DFT results

## MgLu2O4 [I4/mmm], on the lattice of MgSc2O4
LAK results
calculated lowest direct bandgap: 4.373 eV